* Pd2Cu2Sn (C2/m): r2SCAN+SOC density of states within about 0.2 eV of the Fermi energy 0.366 states/eV per atom
* scandium cobalt iron germanide (ScCoFeGe2) (I-4m2), Ni incorporated on the Fe sublattice, 1 out of 5: MACE-MPA-0 (machine-learned potential) ΔE_sub -0.5 eV
* Zr8CN7 (P4/mmm), neutral N vacancy defect (site 4 of 4), pure-element reservoirs, 32-atom supercell: r2SCAN+SOC (remark: doubtful: it includes the strain energy of another functional's geometry) ΔEf 3.5 eV
* thortveitite-type Sc2Ge2O7 (C2/m), Pb substituting for Sc, 25% Pb: LDA (remark: doubtful) total spin magnetic moment of the cell 0.000 μB, highest spin moment of any atom 0.000 μB